Calculated properties

wurtzite-structure ZnO with 12.5% cation-site occupancy by scandium and 6.25% charge-compensating metal-site vacancies, unstressed, disorder represented by a single Zn39Sc6O48 quasirandom cell by r2SCAN+rVV10 => average volume per cation 23.66 Å3, lattice constant ratio (c/a) 1.554, mean wurtzite u value 0.4046
amorphous In-Ga mixed oxide with a molar In-to-Ga ratio of 3:1, O atom (bonded to 3 In; 2.46 Å from the defect) at interstitial H (charge -1; as a hydroxyl; nearest metals In at 2.5 Å, In at 2.5 Å, In at 2.8 Å, In at 3.0 Å and In at 3.3 Å) by DFT (r2SCAN) (remark: such values missed their lab check; a learned potential made the glass; it may ionize in a larger cell; metals trap two of the electrons, and in HSE06 such forms are almost never as stable as charge +1; includes a lasting rearrangement of the glass) => ¹⁷O quadrupole coupling constant (C_Q) 5.96 MHz, EFG asymmetry parameter η 0.01
GaN(10-10), with one NH2 on each top Ga and one H on each top N, Mo atom (bonded to 2 O and 2 Cl, and to 2 N of the surface) of intact adsorbed MoO2Cl2, coverage 1.01 per nm² by r2SCAN ΔSCF on r2SCAN+rVV10 geometries (remark: its lab check passed, but had no case like this; its calibration, in a metal, may not carry over; less sure, as electrons probably drifted into a level that the hole pulls down; functionals disagree widely; less sure for a transition metal in a compound) => Mo 3d5/2 binding energy (referenced to the vacuum level of the adsorbate-free surface, calibrated to one measured line) 236.23 eV
polar o-phase (Pca21) HfO2 (111) film with 2 layers of metal ions and vacuum on both sides, polar axis along c, 4 O per surface replaced by 2 F each, per 45 Å² cell by LDA on r2SCAN+rVV10 geometries (remark: not checked against measurements; it may have no barrier to the lower form; only metastable) => ΔE_vac (P+ surface minus P− surface) -0.35 eV
amorphous Si2N2O with 1.7 NH2, 3.4 OH and 3.4 NH per nm², reaction NH2* + MeOH → OMe* + NH3 (surface group's replacement), slab area 1.18 nm² per cell by transition-state theory on RPBE//r2SCAN+rVV10 (remark: not checked against measurements; its edge-sharing tetrahedra may be unusually reactive; one patch of a glass that a learned potential made) => log_10 r for barrier crossing from the gas phase (r in s⁻¹ per unoccupied site, p = 1 Torr, T = 100 °C) -14.1, log_10 r for barrier crossing from the gas phase (r in s⁻¹ per unoccupied site, p = 1 Torr, T = 200 °C) -10.9, log_10 r for barrier crossing from the gas phase (r in s⁻¹ per unoccupied site, p = 1 Torr, T = 300 °C) -8.8, log_10 r for barrier crossing from the gas phase (r in s⁻¹ per unoccupied site, p = 1 Torr, T = 400 °C) -7.3
pseudomorphic Al0.25Ga0.75N on GaN(0001), N atom (bonded to 1 H at 1.01 Å, 1 Al at 1.91 Å and 2 Ga at 1.97 Å; bonded to the added H; 1.3 Å into the Al0.25Ga0.75N from the interface at the N face (000-1) of GaN) at interstitial H (charge +1; 2.3 Å into the Al0.25Ga0.75N from the interface at the N face (000-1) of GaN) in a stack by PBEsol ΔSCF on HSE06 geometries (remark: atoms' shifts narrowly missed their lab check; one small model of the interface; the alloy is an ordered stand-in; includes this model's interface dipole) => N 1s BE shift (reference: mean line position inside defect-free GaN) 1.03 eV, initial-state N 1s CLS vs. the mean line of the defect-free GaN interior 0.51 eV, final-state contribution to the N 1s binding-energy shift relative to the mean line inside defect-free GaN 0.52 eV
zinc blende GaP (F-43m, #216), tellurium-vacancy pair (Te_P–Vac_P), charge +1, spin 1/2, about C1 symmetry, nucleus: Ga with 3 P at 2.37 to 2.38 Å, with the most spin by PBEsol on HSE06 geometries (remark: this charge is never the stable one; the isotropic part lacks core polarization) => ⁶⁹Ga isotropic hyperfine coupling 1393 MHz, axial hyperfine coupling constant b of ⁶⁹Ga (with A∥ = a + 2b) 60.5 MHz
Cl/Si0.5Ge0.5(100)-(2×1) with two Cl per dimer, one on each atom, F atom (bonded to Si of the surface; one of 3 alike) of reacted ClF3 (split into Cl (on Si) and 3 × F (on Si)), at a coverage of 0.82/nm² by r2SCAN+rVV10 (remark: one random arrangement of the alloy; other products may be lower) => F–Si(surf) bond length 1.59 Å, height z (z = 0 at the top heavy atom of the adsorbate-free surface) -0.3 Å
hydroxylated α-Al2O3(0001) surface with 15.3 bridging OH groups per nm², loss peak (mostly the O-H stretch of hydrogen-bonded OH bonded to two Al; the higher in wavenumber of 2 such) in the infrared difference spectrum (after less before, reacting groups only, field normal to the surface, 20 cm-1 line width) of the step O-H* + O-Hf(OH)3* → (O)2Hf(OH)2* + H2O (earlier: HfCl4 binds at O-H and loses Cl as HCl, then H2O replaces the grafted group's Cl with OH, releasing HCl (three times)), supercell cross-section 1.4 nm² by r2SCAN+rVV10 (remark: such values missed their lab check in r2SCAN+rVV10; the product may have lower forms) => harmonic vibrational frequency 3676 cm-1
Si4O5N2 on Si(001), Si dangling bond (backed by three Si, a centre of the Pb family) with added OH (charge 0; 0.7 Å into the Si from the interface; nearest its centre are O at 0.5 Å, H at 1.0 Å and Si at 1.3 Å) in a stack by PBEsol on HSE06 geometries (remark: atoms' shifts narrowly missed their lab check; one small model of the interface) => initial-state Si 2p binding energy shift due to the defect, for a single atom 1.3 Å from the defect centre 0.52 eV, initial-state Si 2p binding energy shift due to the defect, for a single atom 2.5 Å from the defect centre 0.04 eV, initial-state N 1s binding energy shift due to the defect, for a single atom 2.6 Å from the defect centre 0.28 eV, initial-state Si 2p binding energy shift due to the defect, for a single atom 2.8 Å from the defect centre -0.11 eV, initial-state O 1s binding energy shift due to the defect, for a single atom 2.9 Å from the defect centre 0.05 eV, initial-state Si 2p binding energy shift due to the defect, for a single atom 3.0 Å from the defect centre -0.04 eV
Al(CH3)3I adsorbate on D0₂₃-type ZrAl3(110), Al termination by r2SCAN+rVV10//rev-vdW-DF2 (remark: the same calculation in rev-vdW-DF2 missed its lab check; an adsorbate has partly split) => formation energy relative to Al(s), CH4(g), HI(g) and H2(g) -0.45 eV
W diffusion along the coincidence interface of Ru(0001) with Si-terminated 3C-SiC(111), coincidence-site match of 4:3 surface cells, θ = 30°, SiC strain 1.4%, 1.4% by RPBE (remark: the same calculation in r2SCAN missed its lab check; an idealized interface) => Q along [2-1-10] (formation + migration) 4.15 eV, Q along [01-10] (formation + migration) 4.15 eV, activation energy in the easiest direction minus the bulk value -0.75 eV, Qgb − Qv + E_seg (minimum over directions, E_seg < 0 for segregation) -1.03 eV
interstitial Si in the W(100) subsurface, 1.2 silicon atoms per nm², in the most stable of the sites lying 2.15 to 4.3 Å under the surface by rev-vdW-DF2 (remark: this method missed its lab check on pure metals; metastable, as a structure with a displaced host atom lies over 1 eV lower) => absorption energy (Si taken from solid Si, negative if exothermic) 7.05 eV, ΔE vs. Si(ads) 9.20 eV
thermally activated ALD of Ir on iridium (211) with an Ir(hexafluoroacetylacetonato)(CO)2 half-cycle followed by the O2 half-cycle, doses: 10 Pa for 2 s then 100 Pa for 10 s, with 5 s purges, hfac: hexafluoroacetylacetonate by a mean-field microkinetic model on rev-vdW-DF2 (worse than guessing on published processes) (remark: this model missed its lab check; every site acts as a step edge in the model; the precursor already loosens a ligand as it lands; the model has no sink for the precursor's carbon, so any that stays limits growth; no sign that the precursor is stable; crowding rests on a rough rule; rests on which adsorbates are assumed to crowd each other; the precursor may go on decomposing, so the real window may end far lower; the film may be impure; by-products leave only because the model's crowding weakens their binding; near this end, the outcome rests on a by-product's vapour pressure, which is very unsure) => ALD window upper limit (scan range 50–400 °C) 400 °C
InGaZnO4 in the amorphous phase, Ga atom (bonded to 5 O; 3.45 Å from the defect) at an O vacancy with one H 4.1 Å away (charge -1; as H on metal; the missing O was bonded to 2 Ga and 1 Zn; the metals nearest to the vacant site are In at 2.0 Å, In at 2.1 Å, In at 2.4 Å, Ga at 2.8 Å and Ga at 3.5 Å) by DFT (r2SCAN) (remark: such values missed their lab check; a learned potential made the glass; it may ionize in a larger cell; metals trap two of the electrons, and in HSE06 such forms are almost never as stable as charge +1) => ⁷¹Ga NMR quadrupolar coupling parameter C_Q -13.4 MHz, EFG asymmetry parameter η 0.40
Gd-doped polar orthorhombic HfO2 (Pca2₁) with Gd on 12.5% of cation sites and charge-compensating vacancies on 3.12% of O sites, in-plane cell vectors of the polar phase's (111) plane scaled by 0% biaxial strain, own orientation of lowest energy, one special quasi-random Hf28Gd4O62 cell by r2SCAN+rVV10 => average volume per cation 34.12 Å3, average biaxial film stress σf (compressive negative) 0.6 GPa
ordered AlSb0.5As0.5 (P-4m2, #115), interstitial sodium atom, chemically ordered alloy, elemental reservoirs (Δμi = 0 for all species) by hybrid DFT (HSE06) (remark: a lower state may be missing; not checked against measurements) => formation energy (EF = Eg/2) 0.28 eV, favoured charge state with the Fermi energy at the middle of the band gap 1 e, charge-state +1 formation energy (EF at the VB maximum) -0.40 eV
the transition state for diffusion of N into the Sc-terminated ScSi(010) surface, axes c < a < b, the most weakly bound atom of an adsorbed layer of 5.2 N atoms/nm² (3 per cell), with the others left on the surface, between its most stable site up to 2.15 Å deep and that 2.15 to 4.3 Å deep by rev-vdW-DF2 => magnitude of the largest host-atom displacement from all N in the simulation cell 0.44 Å, host deformation energy E_def (per cell, all N atoms combined) 1.25 eV
bare silicon (001) surface with a 2×1 reconstruction, band of the symmetric stretch of H bonded to Ge and Si (one mode per cell) at the reacting site after the step Ge2H6(g) → Ge2H5* + H* (at the two atoms of one dimer (bare Si and bare Ge)), supercell cross-section 2.4 nm² by DFT (PBEsol) (remark: the product may have lower forms) => harmonic vibrational frequency 896 cm-1
monoclinic ZrO2, hydrogen substituting for oxygen, three-coordinate oxygen site, charge state -1, without electron-phonon scattering, orientationally averaged by HSE06 (partly with r2SCAN force constants) + T-matrix and Boltzmann transport (remark: the same calculation in r2SCAN missed its lab check on dopants that give free carriers; the defect's scattering is probably a little low; the change in the bonds probably reaches beyond the atoms calculated; the host's anharmonic force constants fit less well than usual) => lattice heat conductivity for 1 × 10¹⁷ defects per cubic centimetre at room temperature 10.6 W/m·K, phononic thermal conductivity at room temperature with 1 × 10¹⁸ defects per cubic centimeter 10.6 W/m·K, lattice thermal conductivity at room temperature for a defect concentration of 1 × 10¹⁹ cm⁻³ 10.4 W/m·K, lattice thermal conductivity κL (300 K, 1e20 defects/cm³) 9.12 W/m·K, phononic thermal conductivity at room temperature with 1 × 10²¹ defects per cubic centimetre 5.46 W/m·K
AlN(0001) with 2.0 × 10¹⁴ HCl/cm² adsorbed on an initial termination of 75% Al–NH2 and 25% Al–NH3, removal of one surface atom as NH3(g), 1.00 nm^2 surface supercell by rev-vdW-DF2//r2SCAN+rVV10 (remark: not checked against measurements; a rebuilt layer, which a real surface needn't reach; an upper bound; the polar slab has an unscreened field) => ΔE_rem (minimum over sites found, any ligands supplied by the surface) 0.69 eV
β-ZrF4(100) slab with one ZrF4 unit added, reaction Zr* + F* + CF3COOH(g) → Zr(CF3COO)* + HF(g) at the added Zr atom (originally bonded to 6 F), 1.54 nm^2 surface supercell by rev-vdW-DF2//r2SCAN+rVV10 (remark: not checked against measurements) => energy change on ligand uptake -0.31 eV
layered perovskite Sr5Ti4O13 (Ruddlesden-Popper type) with Sn occupying 2 of the Ti sites in every 2 formula units, lowest arrangement found, stress-free, space group Aea2 by DD-PBE0 on r2SCAN+rVV10 geometries (remark: not checked against measurements; its symmetry isn't settled) => computed E_gap 3.6 eV
gaseous VCl2, name: vanadium dichloride by G0W0@ωB97X-D3(BJ)//ωB97X-D3(BJ) (remark: not checked against measurements) => EB of occupied level 7 (numbered from the HOMO, degenerate levels grouped) 14.0 eV, EB of occupied level 8 (numbered from the HOMO, degenerate levels grouped) 24.4 eV
bilayer of GaSe-type GaInS2 (S-In-Ga-S from the bottom) on PtSe2 in AbC CaaC stacking, stacking sequence read from the bottom up, capital letters denote anions, lattice-matched by strain by DFT-LDA (remark: not checked against measurements) => energy relative to AbC AbbA stacking 73.59 meV per unit cell, interlayer distance between facing atomic planes 3.606 Å, electrostatic potential of the top vacuum region relative to the bottom one 353.8 mV
dissociation of adsorbed SiCl4 into adsorbed SiCl3 and adsorbed Cl on the Si-terminated (011) surface of PtSi (b < a < c setting) precovered with 10.1 Pt per nm², cell cross-section 1.58 nm^2 by r2SCAN+rVV10//rev-vdW-DF2 (remark: the same calculation in rev-vdW-DF2 missed its lab check on clean surfaces' barriers; the surface itself rearranges; an adsorbed state may be short-lived) => ETS − E(separately adsorbed products) 2.37 eV
transition state in the aqueous cleavage of the Si-H bond of Si(SiH3)3-H (a cluster model of silicon) by HF, no further explicit waters, etchant at 1 mol/L, direct path with no adduct; at this point: Si-F forms, Si-H breaks and H transfer by ωB97M-V/SMD//B3LYP-D4 => Wiberg bond index of the Si–H bond to the leaving group 0.35, IAO charge on the central Si atom 0.31 e, IAO atomic charge on the departing H atom -0.03 e, forming-bond Si–F Wiberg index 0.16
amorphous In-Zn mixed oxide with a molar In-to-Zn ratio of 1:5, O atom (neighbours Zn at 1.89 Å (which has 3 O), Zn at 1.98 Å (4 O), Zn at 2.13 Å (4 O), Zn at 2.15 Å (4 O); 1.61 Å from the defect) at an O vacancy (charge +2; the missing O was bonded to 4 Zn; nearest metals Zn at 1.9 Å, Zn at 1.9 Å, Zn at 2.1 Å, Zn at 2.3 Å and Zn at 3.4 Å), smeared by 1 eV, energy axis anchored to the peak position measured for ZnO by LAK with a full core hole on r2SCAN geometries (remark: such values missed their lab check; a learned potential made the glass; includes a lasting rearrangement of the glass) => photon energy at which the O K-edge absorption cross section first reaches 0.25 Mb 531.52 eV, O K-edge XAS intensity-weighted average energy (IWAE, 528–548 eV) 538.29 eV, 1st peak energy in O K-XANES (of 2 peaks) 533.6 eV, O K-edge photoabsorption peak location (no. 2 of 2) 540.8 eV
amorphous Ga-Zn mixed oxide with a molar Ga-to-Zn ratio of 1:1, O atom (bonded to 2 Ga and 1 Zn; 3.28 Å from the defect) at an O vacancy holding one H (charge +1; as H on metal; the missing O was bonded to 1 Ga and 3 Zn; nearest metals Zn at 1.7 Å, Zn at 2.0 Å, Ga at 2.1 Å, Zn at 2.9 Å and Ga at 3.4 Å) by DFT (r2SCAN) (remark: not checked against measurements; a learned potential made the glass; without the cell's charged background, about 0.2 eV higher per unit of positive charge; with the core hole its sign may differ) => O 1s XPS binding energy shift (initial-state approximation) referenced to the mean of all O sites in the defect-free film -0.20 eV, change in the atom's initial-state O 1s binding energy on introducing the defect 0.17 eV
elementary step Si3H8(ads) + F(ads) → SiH3SiH2SiH2(ads) + HF(ads) on Si-terminated Mo3Si(110) at a precoverage of 14.8 F nm⁻², cell cross-section 1.35 nm^2 by rev-vdW-DF2 (remark: this method missed its lab check on clean surfaces' barriers; the layer has a lower arrangement that the search missed; the barrier may be too high, as the path starts above the reactants' lowest state; the surface itself rearranges; the layer rearranges into a higher form than its reference, and a lower one may exist; may include a further rebuilding of the surface; it binds differently on the clean surface) => transition-state energy relative to that on the clean surface, both referenced to the gas phase 3.06 eV
hydrogenated amorphous silicon carbide (SiC:H) with 42% H (modelled as Si40C44H60), reaction Si-C + HCl → Si-Cl + H-C of one molecule with one Si-C bond, at one 1.88 Å bond picked as typical, with the attacked Si bonded to 4 C, and the leaving C to 2 H and 2 Si at angles of 107°, 108° and 111° to the bond, before the molecule comes by r2SCAN+rVV10 (remark: the glass is a bond-switching model) => q_Bader(attacked Si) 2.72 e, net atomic charge of the leaving C from Bader analysis -1.46 e
bulk InF3 crystal (R-3c), etch reaction InF3(s) + 2 H2O(g) → InF(OH)2(g) + 2 HF(g) by r2SCAN+rVV10 => total reaction energy per atom removed 4.18 eV